Simulation summary

GGA-PBEsol predicts that As substituting for Si (site 3 of 4) in Ti8Si7Ge [C2/m] (1 in 14) has a cell length a of 8.647 Å, a lattice constant b of 7.192 Å, a lattice constant c of 8.384 Å, a mean dopant-site bond length (CN = 12) of 2.799 Å and a volumetric strain based on volume per atom of 1.757 %.